Task: estimate the HSE06 result for Ba2GeSe2S2 [P21/m, no. 11].
Answer: calculated Eg^dir 2.73 eV and calculated Eg (with SOC) 2.62 eV

Task: estimate the HSE06 result for Mg4As2O [I4/mmm, no. 139].
Answer: calculated Eg^dir 2.22 eV and calculated Eg (with SOC) 1.75 eV

Q: What does HSE06 give for Mg2HfSnN4 [P2/m, no. 10]?
A: The calculated Eg^dir is 2.88 eV, the calculated Eg (with SOC) is 2.81 eV and the calculated lowest direct energy gap with spin–orbit effects is 2.84 eV.

Task: estimate the HSE06 result for K2Cd2PoO6 [C2/m, no. 12].
Answer: calculated Eg^dir 2.48 eV, calculated Eg (with SOC) 2.49 eV and calculated lowest direct energy gap with spin–orbit effects 2.51 eV